First-principles data

formula & case & method & remark & result \\
\hline
Si(100)-(2×1):F with one F per dimer atom & etch step (*O)(*Si)(*SiF)SiF + HF(g) → (*O)(*Si)SiF2 + *SiHF (HF breaking the Si-Si dimer bond; O inserted in one of its back bonds), cell area 1.18 nm² & transition-state theory on HSE06-D3(BJ)//r²SCAN+rVV10 & r2SCAN+rVV10 missed its lab check on barriers & log10 of the forward rate per vacant site (s⁻¹) from the gas at a reactant partial pressure of 1 Torr and 25 °C -18.7; log10 of the forward rate per vacant site (s⁻¹) from the gas at a reactant partial pressure of 1 Torr and 250 °C -9.3; log10 of the forward rate per vacant site (s⁻¹) from the gas at a reactant partial pressure of 1 Torr and 600 °C -4.2; log10 of the elementary-step rate constant in s⁻¹ from the adsorbed state at T = 25 °C -13.8; log10 of the elementary-step rate constant in s⁻¹ from the adsorbed state at T = 250 °C -2.8; log10 of the elementary-step rate constant in s⁻¹ from the adsorbed state at T = 600 °C 3.0 \\
α-cristobalite SiO$_2$ cut along the (101) plane and hydroxylated to 4.9 Q³ Si–OH groups per nm² & etch step (*CH2)SiF2(CH3) + HF(g) → *CH3 + SiF3(CH3)(g) (HF breaking the last Si-C back bond), cell area 1.63 nm² & transition-state theory on HSE06-D3(BJ)//r²SCAN+rVV10 with a CCSD(T) cluster correction & r2SCAN+rVV10 missed its lab check on barriers & log10 of the forward rate per vacant site (s⁻¹) from the gas at a reactant partial pressure of 1 Torr and 25 °C -22.9; log10 of the forward rate per vacant site (s⁻¹) from the gas at a reactant partial pressure of 1 Torr and 250 °C -11.9; log10 of the forward rate per vacant site (s⁻¹) from the gas at a reactant partial pressure of 1 Torr and 600 °C -6.0; log10 of the elementary-step rate constant in s⁻¹ from the adsorbed state at T = 25 °C -22.2; log10 of the elementary-step rate constant in s⁻¹ from the adsorbed state at T = 250 °C -7.3; log10 of the elementary-step rate constant in s⁻¹ from the adsorbed state at T = 600 °C 0.6 \\
Cl-terminated Si$_{0.5}$Ge$_{0.5}$(001)-(2×1), pseudomorphically strained to Si (−2.0%) & reaction H(g) + Cl* → HCl(g) (abstraction by a radical) at a surface Si atom, 2.36 nm² supercell & transition-state theory on rev-vdW-DF2//r²SCAN+rVV10 & r2SCAN+rVV10 missed its lab check on barriers; one random arrangement of the alloy & log10 of the rate in s⁻¹ per unoccupied site for gas-phase reactant at 1 Torr crossing the barrier at 400 °C 5.3; log10 of the rate in s⁻¹ per unoccupied site for gas-phase reactant at 1 Torr crossing the barrier at 600 °C 5.5 \\
Ge(111), with one H on each top Ge atom & etch step (*Ge)SiHF2 + H2O(g) → *GeH + SiHF2(OH)(g) (H2O breaking the last Si-Ge back bond), 1.25 nm² cell & transition-state theory on HSE06-D3(BJ)//r²SCAN+rVV10 & r2SCAN+rVV10 missed its lab check on barriers & log10 of the forward rate per vacant site (s⁻¹) from the gas at a reactant partial pressure of 1 Torr and 25 °C -14.5; log10 of the forward rate per vacant site (s⁻¹) from the gas at a reactant partial pressure of 1 Torr and 250 °C -7.6; log10 of the forward rate per vacant site (s⁻¹) from the gas at a reactant partial pressure of 1 Torr and 600 °C -3.8; log10 of the elementary-step rate constant in s⁻¹ from the adsorbed state at T = 25 °C -6.8 \\